| Compound | Symmetry | Method | Screening wavenumber [Å⁻¹] |
|---|---|---|---|
| LaSBr | Pbca | a fit to the RPA's screening (on r2SCAN's bands) | 1.23 |
| KBiS2 | R-3m | a fit to the RPA's screening (on r2SCAN's bands) | 1.19 |
| Bi2In4S9 | P21/m | a fit to the RPA's screening (on r2SCAN's bands) | 1.24 |
| MgAl2S4 | Imma | a fit to the RPA's screening (on r2SCAN's bands) | 1.28 |
| rhombohedral tetraaluminium tricarbide | - | a fit to the RPA's screening (on r2SCAN's bands) | 1.33 |
| CNSF5 | Pnma | a fit to the RPA's screening (on r2SCAN's bands) | 1.43 |
| Ba2Bi2O5 | P21/c | a fit to the RPA's screening (on r2SCAN's bands) | 1.30 |
| HgCdTe2 | P-4m2 | a fit to the RPA's screening (on r2SCAN's bands) | 1.12 |